Task: estimate the DFT (r2SCAN) result for Se$_{10}$Ta$_4$W (R3m) (remark: doubtful: it includes the strain energy of another functional's geometry).
Answer: energy of formation -0.85 eV/atom

Q: What does hybrid DFT (HSE06) give for Mg$_2$PbS$_4$Zn (P3m1)?
A: The energy of formation is -1.05 eV/atom.

Q: What does DFT (r2SCAN) give for TaWMo4RuIr (Pmm2)?
A: The energy of formation is -0.08 eV/atom.

Task: estimate the DFT-PBEsol result for Nb$_3$Pt$_4$Si$_4$V (Pm).
Answer: energy of formation -0.80 eV/atom

Q: What does DFT-PBEsol give for BaPdZn3 (Pm-3m)?
A: The energy of formation is -0.28 eV/atom.

Task: estimate the DFT (LDA) result for platinum monosulfide (PtS) (Fm$\bar{3}$m).
Answer: energy of formation -0.14 eV/atom
When PtS (P42/mmc) is measured, the formation enthalpy is -20.18 kcal/mol, or -0.4375 eV/atom (298 K).

Task: estimate the r2SCAN-L result for GeRe$_3$ (I4/mmm) (remark: doubtful: it includes the strain energy of another functional's geometry).
Answer: energy of formation 0.42 eV/atom

Task: estimate the DFT (LDA) result for AuPSeTe (R3m) (remark: doubtful: it includes the strain energy of another functional's geometry).
Answer: energy of formation 0.27 eV/atom

Task: estimate the MACE-MPA-0 (machine-learned potential) result for Co$_4$MoTi$_5$ (P4/mmm).
Answer: energy of formation -0.33 eV/atom

Q: What does SevenNet-l3i5 (machine-learned potential) give for Ga$_8$PdPt$_3$ (Pm$\bar{3}$m)?
A: The energy of formation is -0.55 eV/atom.

Task: estimate the DFT-PBEsol result for Ga$_{12}$W (Im$\bar{3}$).
Answer: energy of formation -0.04 eV/atom

Q: What does PET-OMat-S (machine-learned potential) give for RuSi$_3$Zr$_3$ (C2/m)?
A: The energy of formation is -0.92 eV/atom.

Q: What does DFT (r2SCAN) give for In$_4$MgMnSe$_8$ (R3m) (remark: not the ground state)?
A: The energy of formation is -0.83 eV/atom.

Q: What does DFT-PBEsol give for dibarium ferrite (Ba$_2$Fe$_2$O$_5$) (P4/mmm) (remark: not the ground state; doubtful)?
A: The energy of formation is -2.00 eV/atom.

Task: estimate the DFT (r2SCAN) result for Al$_3$As$_2$B$_3$N$_4$ (P3m1).
Answer: energy of formation -0.54 eV/atom

Task: estimate the DFT (LDA) result for Pb$_4$SSe$_3$ (Cmmm) (remark: doubtful: it includes the strain energy of another functional's geometry).
Answer: energy of formation -0.53 eV/atom

Task: estimate the DFT (r2SCAN) result for CsO$_4$Rb$_2$Re (I$\bar{4}$).
Answer: energy of formation -1.78 eV/atom

Task: estimate the PET-MAD-S 1.6 (machine-learned potential) result for BeCd$_5$SSe$_5$ (P3m1).
Answer: energy of formation -0.72 eV/atom

Q: What does DFT (LDA) give for sodium selenate (Na$_2$SeO$_4$) (Cmcm) (remark: doubtful: it includes the strain energy of another functional's geometry)?
A: The energy of formation is -1.55 eV/atom.
In the lab, Na2SeO4 (Fddd) shows a formation enthalpy of -258 kcal/mol (298 K).

Task: estimate the MS1 result for Ge$_2$Mo$_2$Nb (P4/mbm) (remark: doubtful: it includes the strain energy of another functional's geometry).
Answer: energy of formation -0.13 eV/atom

Q: What does PET-OMat-S (machine-learned potential) give for C$_4$NbSiTa$_2$ (P3m1)?
A: The energy of formation is 0.05 eV/atom.

Task: estimate the hybrid DFT (HSE06) result for AlGaZn$_2$ (Pmma) (remark: doubtful: it includes the strain energy of another functional's geometry).
Answer: energy of formation 0.05 eV/atom

Task: estimate the r2SCAN+rVV10 result for C$_2$CoPd$_5$ (C2).
Answer: energy of formation 0.21 eV/atom

Task: estimate the PET-OMat-S (machine-learned potential) result for C$_4$H$_6$As$_{10}$ (P2$_1$/c) (remark: doubtful: it includes the strain energy of another functional's geometry).
Answer: energy of formation 0.52 eV/atom